DFT results

reaction Cu(acac)2(g) + N2H4(g) → Cu(s) + 4/3 Hacac(g) + 2/3 CH3CCH(g) + 2/3 CH2CO(g) + NHNH(g) + 2/3 H2O(g), Hacac: acetylacetone (enol), acac: acetylacetonate; RPBE//rev-vdW-DF2 (remark: this method missed its lab check, putting depositions too far uphill); reaction energy without zero-point or thermal corrections: 1.93 eV; reaction Gibbs energy at 200 °C with all gaseous species at partial pressures of 1 bar: -0.21 eV; reaction Gibbs energy at 300 °C with all gaseous species at partial pressures of 1 bar: -0.59 eV; reaction Gibbs energy at 400 °C with all gaseous species at partial pressures of 1 bar: -0.97 eV
reaction Ru(hfac)2(CO)2(g) + CH3CH2OH(g) → Ru(s) + 2 Hhfac(g) + CH3CHO(g) + 2 CO(g), Hhfac: hexafluoroacetylacetone (enol), hfac: hexafluoroacetylacetonate; rev-vdW-DF2 (remark: this method missed its lab check, putting depositions too far uphill); reaction energy without zero-point or thermal corrections: 2.79 eV; reaction Gibbs energy at 200 °C with all gaseous species at partial pressures of 1 bar: 0.02 eV; reaction Gibbs energy at 300 °C with all gaseous species at partial pressures of 1 bar: -0.50 eV; reaction Gibbs energy at 400 °C with all gaseous species at partial pressures of 1 bar: -1.01 eV
reaction Sc(acac)3(g) + 1/3 Si3H8(g) → ScSi(s) + 9/4 CH3C(O)CHCCH2(g) + 15/4 CO(g) + 61/12 H2(g), acac: acetylacetonate; optB88-vdW//rev-vdW-DF2 (remark: this method missed its lab check, putting depositions too far uphill); reaction energy without zero-point or thermal corrections: 14.63 eV; reaction Gibbs energy at 200 °C with all gaseous species at partial pressures of 1 bar: 6.46 eV; reaction Gibbs energy at 300 °C with all gaseous species at partial pressures of 1 bar: 5.02 eV; reaction Gibbs energy at 400 °C with all gaseous species at partial pressures of 1 bar: 3.59 eV
reaction Ti(N(CH3)2)3Cp(g) + 2 SiHCl3(g) + 8 H2(g) → TiSi2(s) + 3 HCN(g) + 8 CH4(g) + 6 HCl(g); r2SCAN+rVV10//rev-vdW-DF2 (remark: this method missed its lab check, putting depositions too far uphill); reaction energy without zero-point or thermal corrections: 3.13 eV; reaction Gibbs energy at 200 °C with all gaseous species at partial pressures of 1 bar: -1.18 eV; reaction Gibbs energy at 300 °C with all gaseous species at partial pressures of 1 bar: -2.14 eV; reaction Gibbs energy at 400 °C with all gaseous species at partial pressures of 1 bar: -3.08 eV
conversion of one W(CO)6(g) with 18 HCHO(g) to W(s), releasing 6 C2H6(g) and 12 CO2(g); optB88-vdW//rev-vdW-DF2 (remark: this method missed its lab check, putting depositions too far uphill); reaction energy without zero-point or thermal corrections: -24.82 eV; reaction Gibbs energy at 200 °C with all gaseous species at partial pressures of 1 bar: -21.09 eV; reaction Gibbs energy at 300 °C with all gaseous species at partial pressures of 1 bar: -20.58 eV; reaction Gibbs energy at 400 °C with all gaseous species at partial pressures of 1 bar: -20.06 eV
reaction MoO2Cl2(g) + 9 SiH2I2(g) → MoSi2(s) + 2 SiI3OH(g) + 4 SiHI3(g) + SiCl2(g) + 6 H2(g); RPBE//rev-vdW-DF2 (remark: this method missed its lab check, putting depositions too far uphill); reaction energy without zero-point or thermal corrections: -1.76 eV; reaction Gibbs energy at 200 °C with all gaseous species at partial pressures of 1 bar: -2.92 eV; reaction Gibbs energy at 300 °C with all gaseous species at partial pressures of 1 bar: -3.16 eV; reaction Gibbs energy at 400 °C with all gaseous species at partial pressures of 1 bar: -3.42 eV